Simulation summary

Within rMS-RPBEl, Be4Si3CN8 [C2] (remark: doubtful: the cell and its end members may not have kept one structure) is found to have an enthalpy of mixing ΔH_mix from the I-42d end members BeCN2 and BeSiN2 of 122.2 meV per atom.